Calculated properties

According to DFT-PBEsol, the (11-20) surface of InGa3C3 (P-6m2) (6.9 Å film) has a N(E) within ~0.2 eV of EF of 0.266 states/eV per atom.

According to DFT-PBE, a (001)-oriented surface of cubic Ti (Fm-3m, No. 225) (12.3 Å thick) has a N(E) within ~0.2 eV of EF of 2.094 states/eV per atom.

According to WC, rhombohedral MgPtO2 (R-3m, No. 166) has a N(E) within ~0.2 eV of EF of 0.900 states/eV per atom and a Fermi-surface average of vF of 2.677 10⁵ m/s.

According to DFT-PBEsol, a (001)-oriented surface of bcc Fe (Im-3m, No. 229) (7.0 Å thick) has a N(E) within ~0.2 eV of EF of 1.238 states/eV per atom, a spin polarisation of the electronic states near the Fermi level of -25.38 % and a max. atomic spin moment ms of 2.855 μ_B.

According to LDA (VWN), the (111) surface of PdAl2 (Fm-3m) (13.7 Å film) has a N(E) within ~0.2 eV of EF of 0.411 states/eV per atom.

At the WC level, a (010)-oriented surface of orthorhombic TiW (Cmmm, No. 65) (6.8 Å thick) shows a N(E) within ~0.2 eV of EF of 1.543 states/eV per atom.

According to DFT-PBEsol, a (101)-oriented surface of tetragonal NiIn2 (I4/mcm, No. 140) (4.2 Å thick) (remark: doubtful) has a N(E) within ~0.2 eV of EF of 0.847 states/eV per atom.

According to rev-vdW-DF2, PdTeSe (P3m1) has a N(E) within ~0.2 eV of EF of 0.452 states/eV per atom and a Fermi-surface average of vF of 5.871 10⁵ m/s.

At the DFT (LDA) level, the (010) surface of ZrNiSi2 (Pmn21) (5.7 Å film) shows a N(E) within ~0.2 eV of EF of 0.580 states/eV per atom.

At the BLYP level, a (0001)-oriented surface of rhombohedral Ti3N2 (R-3c, No. 167) (4.8 Å thick) shows a N(E) within ~0.2 eV of EF of 0.954 states/eV per atom.

At the DFT-PBEsol level, cubic ScAu2In (Fm-3m, No. 225) shows a N(E) within ~0.2 eV of EF of 0.445 states/eV per atom and a Fermi-surface average of vF of 7.265 10⁵ m/s.

According to DFT-PBE, a (0001) film of Pb (thickness ≈ 15 Å, Sn substituted for the outermost Pb) has a N(E) within ~0.2 eV of EF of 0.676 states/eV per atom.

At the DFT-PBEsol level, a (010)-oriented surface of orthorhombic W5Mo (Cmmm, No. 65) (4.5 Å thick) shows a N(E) within ~0.2 eV of EF of 1.027 states/eV per atom.

At the DFT (LDA) level, monoclinic AlBP2 (C2/m, No. 12) shows a N(E) within ~0.2 eV of EF of 0.085 states/eV per atom.

According to WC, a (11-20)-oriented surface of hcp Hf (9.6 Å thick) (remark: doubtful) has a N(E) within ~0.2 eV of EF of 0.754 states/eV per atom.

According to DFT-PBEsol, a (100) film of Fe4Ni (~12 Å slab cut parallel to {211} of the cubic parent structure, with Mn occupying the outermost Fe sites) has a N(E) within ~0.2 eV of EF of 1.480 states/eV per atom, a spin polarisation of the electronic states near the Fermi level of -2.22 % and a max. atomic spin moment ms of 2.433 μ_B.